r2SCAN meta-GGA predicts that K1 O4 Ti2 (space group Pmmn, orthorhombic) has a volume per atom of 14.0 A^3/atom.
r2SCAN+rVV10 gives Al2 Se4 Sn1 (space group C2/c, monoclinic) a ρ of 4.37 g/cc and a cohesive energy (E_coh) of 3.94 eV atom⁻¹.